Simulation summary

When a SnIn2Rh2(0001) slab (space group P-3m1) is calculated with r2SCAN, the ΔE_ads of carbon calculated with this attempt's density functional is 4.24 eV, the adsorption energy of CH3 calculated with this run's functional is 0.86 eV and the relative adsorption energy ΔE_ads(C) − ΔE_ads(CH3) with the try's XC functional is 3.38 eV.